Formula	System	Method	Remark	Result
gaseous SiH3(iPr-amd)	name: (N,N'-diisopropylacetamidinato)silane	binary-encounter-Bethe (BEB) theory on Hartree-Fock orbitals with an ωB97M-V threshold	this method missed its lab check	total electron-impact ionization cross section at the peak 28.0 Å²
α-tellurium dioxide	gold substituting for tellurium	HSE06	spin-orbit coupling matters here, and is left out; less sure for a partly filled d or f shell; the host's gap may be too narrow	charge-state transition level (−/+) referenced to the VBM 1.00 eV; charge-state transition level (−/+) under the CBM 3.19 eV; charge-state transition level (2−/−) referenced to the VBM 2.15 eV; charge-state transition level (2−/−) under the CBM 2.05 eV; charge-state transition level (3−/2−) referenced to the VBM 2.49 eV; charge-state transition level (3−/2−) under the CBM 1.70 eV
3C-SiC	Y_Si, charge +1, 2 unpaired electrons, no free-carrier scattering, 1e20 defects/cm³	r2SCAN + T-matrix and Boltzmann transport	this method missed its lab check on dopants that give free carriers; the defect's scattering is probably a little low; leaves out scattering by the defect's spin or reorientation	average phonon-defect scattering rate at 2 THz due to force-constant changes only 1.3 ns⁻¹; average phonon-defect scattering rate at 3 THz due to force-constant changes only 11 ns⁻¹; average phonon-defect scattering rate at 4 THz due to force-constant changes only 210 ns⁻¹; average phonon-defect scattering rate at 6 THz due to force-constant changes only 250 ns⁻¹; average phonon-defect scattering rate at 8 THz due to force-constant changes only 130 ns⁻¹; average phonon-defect scattering rate at 12 THz due to force-constant changes only 81 ns⁻¹
Ti substitution for Sc at the coincidence-lattice interface between Al3Sc(111) and O-terminated α-quartz SiO2(0001)	most stable site, one solute atom per 0.87 nm², matched at 3:4 surface cells, rotated by 30°, SiO2 strained by 1.7% and 1.7%	r2SCAN	an idealized interface, with no sites tried inside the SiO2; the partner has distorted; a lower structure may exist	solute-to-nearest-Al distance for the Ti solute 2.63 Å; Hirshfeld magnetic moment of the titanium solute 0.00 μB; Ti solute Voronoi volume 16.3 Å3
Ru(0001) with no preadsorbed species	band of the antisymmetric Mo-Cl stretch of Cl bonded to Mo and Ru (one mode per cell) at the reacting site after the step MoCl4* → MoCl3* + Cl* (earlier: MoCl5 dissociates at its bond to Cl), 1.0 nm² cell	r2SCAN+rVV10	the product may have lower forms	average length of the bonds undergoing the stretching vibration 2.366 Å; Cartesian interatomic force constant along the bond 7.4 eV/Å²; relative weight of the specified vibration in the band 78 %
a shorted capacitor of tetragonal (P4mm) PbZr0.5Ti0.5O3 (001) between Au(001) electrodes	17 cation planes thick, ending in PbO, ordered alloy, fcc Au strained to fit the film, abrupt single-domain model	r2SCAN+rVV10	not checked against measurements	Pz(film center)/Pz(bulk) 89 %
Si(100)-(2×1), with one OH and one H on each dimer, and every OH on the same side of the row	band of the rock of CH3 bonded to Si (mixed with the antisymmetric Si-C stretch of CH3 bonded to Si; the 3rd highest in wavenumber of 3 such; 3 modes per cell) at the reacting site after the step O-H* + SiMe3(NMe2) → O-SiMe3* + HNMe2, 1.2 nm² cell	r2SCAN+rVV10	not checked against measurements; the product may have lower forms	infrared intensity per cell for polarization perpendicular to the surface 0.2 km/mol
zinc-blende Si0.5Ge0.5	Hg_Si, an ordered alloy, charge -1, spin 1/2, about Cs symmetry, nucleus: Si with 4 Ge at 2.38 to 2.41 Å, 6.2 Å from the atom with the most spin	HSE06	sensitive to the k-mesh	Voronoi atomic spin population ρ 0.022 electrons; l = 0 projected spin population in the atom's PAW sphere 0.001 electrons; atomic p spin population ρp (PAW sphere) 0.009 electrons; d contribution to the site's PAW-sphere spin magnetisation 0.001 electrons